Task: estimate the r²SCAN result for Sc2RuPd (P4/mmm).
Answer: atomic volume 17.0 Å³/atom

Task: estimate the HSE06 result for PdNiAuIn (Pmmm) (-1% biaxial strain in the (001) plane).
Answer: theoretical band gap 0.00 eV